When BaO3 (Aea2) is calculated with r2SCAN, the electron effective mass is 1.40 m_e.
We ran r2SCAN on F3KSn (P-1) and found that its electron effective mass is 3.10 m_e.
We ran r²SCAN+rVV10 on Ag2BeSnSe4 (I-42m) and found that its electron effective mass is 0.09 m_e.
We ran r²SCAN+rVV10 on Fr2NpS4 (I4/mmm) and found that its electron effective mass is 4.40 m_e.
When RbNi(CN)2Br (I4/mmm) is calculated with r2SCAN, the electron effective mass is 6.00 m_e.
When NH5VSe2O7 (P21/m) is calculated with r²SCAN+U, the electron effective mass is 5.10 m_e.
When As3H2NaO12Zn3 (C2/c) is calculated with r2SCAN, the electron effective mass is 0.36 m_e.
When N3ScW (P2_1/m) is calculated with r2SCAN, the electron effective mass is 0.54 m_e.
When F5GeSb (P1) is calculated with r²SCAN+rVV10, the electron effective mass is 2.00 m_e.
We ran r²SCAN+U on BaF8FeSn2 (P-1) and found that its electron effective mass is 1.10 m_e.
When K3Po2Se2Ta (Fmm2) is calculated with r²SCAN+rVV10, the electron effective mass is 1.10 m_e.
When Cs2TlCuF6 (Fm-3m) is calculated with r2SCAN, the electron effective mass is 6.00 m_e.
When O5SSn (C2/c) is calculated with r2SCAN, the electron effective mass is 0.63 m_e.
We ran r²SCAN+rVV10 on C24H18N4O6PdS2 (P-1) and found that its electron effective mass is 8.40 m_e.
We ran r2SCAN on F6KTa (P4_2/mcm) and found that its electron effective mass is 39.00 m_e.
We ran r²SCAN+rVV10 on C9H9F3N2O3S (P2_1) and found that its electron effective mass is 44.00 m_e.
We ran r²SCAN+rVV10 on H2Se (Pbcm) and found that its electron effective mass is 0.40 m_e.
We ran r2SCAN on NaReF8 (P4/nmm) and found that its electron effective mass is 9.60 m_e.
When CsH3 (Cmcm) is calculated with r2SCAN, the electron effective mass is 0.73 m_e.
We ran r²SCAN+rVV10 on Rb3InBr6 (P21/c) and found that its electron effective mass is 0.79 m_e.
When Cr2O6Zn (C2/m) is calculated with r²SCAN+U, the electron effective mass is 7.00 m_e.
We ran r²SCAN+rVV10 on CuFrMgSe2 (Cmme) and found that its electron effective mass is 0.40 m_e.
When Ba2S6ThTi (C2/m) is calculated with r²SCAN+rVV10, the electron effective mass is 0.84 m_e.
When CdHfO5Si (C2/c) is calculated with r2SCAN, the electron effective mass is 0.45 m_e.
When LiNSTh (P4/nmm) is calculated with r2SCAN, the electron effective mass is 0.63 m_e.
When NaLiTl2F8 (P2/m) is calculated with r2SCAN, the electron effective mass is 0.50 m_e.
When LaMgON (Pca21) is calculated with r2SCAN, the electron effective mass is 1.10 m_e.
When F8SrTl2 (C2/m) is calculated with r2SCAN, the electron effective mass is 0.46 m_e.
When C6H4CuN5 (P-1) is calculated with r²SCAN+rVV10, the electron effective mass is 7.90 m_e.
We ran r²SCAN+rVV10 on Ag2Br6SnSr (R-3) and found that its electron effective mass is 0.78 m_e.
When KMn5S8 (P-1) is calculated with r2SCAN, the electron effective mass is 1.20 m_e.
When AgF4Fr2 (Cmce) is calculated with r2SCAN, the electron effective mass is 2.90 m_e.